Calculated properties

HISS gives an O vacancy near the HfO₂/SiO₂/Si₀.₇₅Ge₀.₂₅(001) interface (Si₀.₇₅Ge₀.₂₅ strained to Si) (0.3 Å into the Si0.75Ge0.25 from interface 1, the upper (001) face of Si0.75Ge0.25 against SiO2, total charge 0, reaction: Si-Si + H2S → Si-SH + H-Si) (remark: one path at one site in one model; an end point may not be fully relaxed; not checked against measurements) an energy of the initial state with respect to the neutral site plus free H₂S of -0.82 eV.